gaseous TeCl(NH2), name: amidochlorotellurium / ωB97M-V//ωB97X-D3(BJ) / Te(5p) character of the attached electron's orbital at the anion's equilibrium geometry 70 % / N(2p) character of the attached electron's orbital at the anion's equilibrium geometry 14 % / Cl(3p) character of the attached electron's orbital at the anion's equilibrium geometry 13 % / root-mean-square (RMS) radius of the orbital occupied by the extra electron in the geometry-optimized anion 2.0 Å
C$_{2}$F$_{3}$O$_{2}$⁻ binding to [In(H$_{2}$O)$_{6}$]³⁺ in water (giving [In(C$_{2}$F$_{3}$O$_{2}$)(H$_{2}$O)$_{5}$]²⁺ + H$_{2}$O), ligand, in any protonation state: trifluoroacetate / PBE0-D3(BJ)/SMD//B3LYP-D4 with no outer waters (remark: the same calculation in ωB97M-V/SMD missed its lab check; the method's mean absolute error on like measurements is 8.8 log units) / binding constant expressed as log10 K at 25 °C 5.7
ceria (CeO2) in Fm-3m, interstitial W / r2SCAN with HSE06 band edges (remark: a lower state may be missing; a further charge may be stable) / highest stable charge q 6 e / lowest stable charge state 1 e
monoclinic HfO$_{2}$, C$_{O}$-In$_{Hf}$ complex, charge +3, at a 3-fold site of O, C1 symmetry, local vibrational mode: the highest of 3 / r²SCAN (remark: its lab check passed, but had no case like this; the structure may be metastable in r2SCAN) / mode frequency (harmonic) 1044 cm^-1 / vibrational frequency in the harmonic approximation with the defect's C labelled as ¹³C rather than ¹²C 1015 cm^-1 / harmonic frequency ω with an O atom 1.40 Å away from the defect's C labeled as ¹⁸O instead of ¹⁶O 1035 cm^-1
low-density amorphous structure of InGaZnO$_{4}$ at 5.24 grams per cubic centimetre, Zn atom (bonded to 4 O; 3.86 Å from the defect) at an O vacancy holding one H (charge -1; as H on metal; the missing O was bonded to 2 In and 2 Zn; nearest metals In at 1.5 Å, In at 2.1 Å, Zn at 2.5 Å, Zn at 2.6 Å and Ga at 3.9 Å) / r²SCAN (remark: not checked against measurements; a learned potential made the glass; metals trap two of the electrons, and in HSE06 such forms are almost never as stable as charge +1; without the cell's charged background, about 0.2 eV higher per unit of positive charge; with the core hole its sign may differ) / Zn 1s BE shift (initial state only) vs. mean Zn BE of the defect-free film 0.05 eV / Zn 1s binding energy shift in the initial-state approximation, relative to the same atom without the defect 0.09 eV
otherwise hydrogen-terminated Si(001) 2x1 surface with rebonded SB-type steps, reaction SiH3CH3(g) → SiH3* + CH3* (dissociative adsorption) at two neighbouring rebonded atoms at a step's foot (bare Si and bare Si), periodic surface cell, 4.73 nm² / transition-state theory on rev-vdW-DF2//r2SCAN+rVV10 (remark: r2SCAN+rVV10 missed its lab check on barriers) / log10 of the gas-surface reaction rate in s⁻¹ per free site at a reactant gas pressure of 1 Torr and 400 °C -2.9 / log10 of the gas-surface reaction rate in s⁻¹ per free site at a reactant gas pressure of 1 Torr and 600 °C -1.8 / log10 of the gas-surface reaction rate in s⁻¹ per free site at a reactant gas pressure of 1 Torr and 800 °C -1.1 / log10 of the gas-surface reaction rate in s⁻¹ per free site at a reactant gas pressure of 1 Torr and 1000 °C -0.6 / log10 of the rate constant in s⁻¹ from the adsorbed state at 400 °C 4.5 / log10 of the rate constant in s⁻¹ from the adsorbed state at 600 °C 5.9
transition state of the gas-phase reaction HfCpCl3 + cyclo[OSiH2OSiH2OSiH2] → Hf(OSiH2OSiH2OSiH2(cyclo[CHCHCHCHCH]))Cl3, singlet path; second reactant: a molecular model of a siloxane ring of three Si; surface modeled: silica / ωB97X-D3(BJ) / imaginary-mode wavenumber (magnitude) 123 cm^-1 / r_C–Si (extra reactant–reactant bond) 2.44 Å / Mayer bond order of the extra carbon–silicon bond connecting the two reactant fragments 0.24 / Hirshfeld partial charge summed over the first reactant's atoms 0.14 e
amorphous In-Ga-Zn-O (In:Ga:Zn = 2:2:1), O atom (bonded to 1 In and 2 Ga; 3.61 Å from the defect) at interstitial H (charge -1; as H on metal; nearest metals Ga at 1.7 Å, Zn at 1.7 Å, In at 3.0 Å, Ga at 3.0 Å and In at 3.2 Å) / LAK on r2SCAN geometries (remark: such values missed their lab check; a learned potential made the glass; usually not the lowest form at this charge; includes a lasting rearrangement of the glass; the sign means little, as η is near 1) / ¹⁷O C_Q 3.03 MHz
ferroelectric orthorhombic (Pca2_1) Hf$_{0.5}$Zr$_{0.5}$O$_{2}$(001) sandwiched between short-circuited Co-terminated CoSi$_{2}$(001) electrodes, 8 cation planes thick, ordered alloy, fluorite-type CoSi2 strained to fit the film, abrupt single-domain model, polarization counted from cubic fluorite, polarized from bottom to top, with one O vacancy in the outermost layer at the top interface, one per 53 Å², neutral cell, planes counted from the interface that the polarization points away from / r2SCAN+rVV10 (remark: not checked against measurements; the electrode is strained by up to 5.1%) / shift of the local bands in cation layer 7 caused by the defect, measured from the Fermi energy -0.10 eV / shift of the local bands in cation layer 8 caused by the defect, measured from the Fermi energy 0.03 eV
gas-phase dissociation Ir(Me-amd)(cod)⁻ → Ir(cod)⁻ + Me-amd, Me-amd: N,N'-dimethylacetamidinato, cod: 1,5-cyclooctadiene / ωB97M-V//ωB97X-D3(BJ) (remark: not checked against measurements; more diffuse functions might bind the anion more; the ion is at best metastable; a dipole-bound anion wouldn't show in this basis) / fragmentation energy at 0 K 4.03 eV
gas-phase reaction GeCl3(OCH2CF3) → GeCl3 + OCH2CF3 / r2SCAN-D4//PBE0-D3(BJ) (remark: not checked against measurements) / bond dissociation enthalpy, ΔH_298 326.1 kJ/mol
bare Co(0001) surface, surface Co atom (bonded to H and 9 Co; level with the adsorbate-free surface's top heavy atom; one of 3 alike) beside reacted HCl (split into Cl (on Co) and H (on Co)), at a coverage of 1.19/nm² / r2SCAN+rVV10 (remark: other products may be lower) / internuclear distance of the cobalt-hydrogen bond 1.73 Å / minimum Co–Co bond length 2.41 Å / d$_{max}$(Co–Co) 2.49 Å